Simulation summary

MoO2Br2 adsorbed on Si-terminated tetragonal MoSi2(112) precovered with 6.5 CH3 per nm², A = 1.24 nm² by rev-vdW-DF2 (remark: the surface itself rearranges; the layer rearranges into a higher form than its reference, and a lower one may exist; it may split as it lands; the layer has a lower arrangement that the search missed; may include a further rebuilding of the surface) → shortest bond from adsorbate Mo to surface Si 2.48 Å, shortest bond from adsorbate Mo to surface Mo 2.81 Å, shortest bond from adsorbate Br to surface Si 2.39 Å, shortest bond from adsorbate O to surface Si 1.74 Å, shortest bond from adsorbate O to surface Mo 2.23 Å, longest Mo-Br bond length within the adsorbate 2.85 Å
MoBr2 on Si-precovered (17.7 nm⁻²), Si-terminated Mo3Si(110), A = 1.35 nm² by rev-vdW-DF2 (remark: the surface itself rearranges; the search may have missed a lower arrangement of the layer) → shortest bond from adsorbate Mo to surface Si 2.42 Å, shortest bond from adsorbate Mo to surface Mo 3.31 Å, shortest bond from adsorbate Br to surface Si 2.44 Å, longest Mo-Br bond length within the adsorbate 2.77 Å